As1 Hf1 Sb1 Ti1 (space group P3m1), P3m1 ordering, 25% unlike pairs; r2SCAN-L (remark: doubtful: it includes the strain energy of another functional's geometry); energy relative to the P63mc order -54.95 meV/atom
ordered GaTe0.5Se0.5 (space group P-6m2); rev-vdW-DF2; energy relative to the P63mc order 0.220 meV/atom